First-principles data

We ran DFT (r2SCAN) on orthorhombic TiNiSi and found that its average QTAIM atomic volume of Ti is 9.9 Å3, its average QTAIM atomic volume of Ni is 13.3 Å3 and its average QTAIM atomic volume of Si is 15.6 Å3.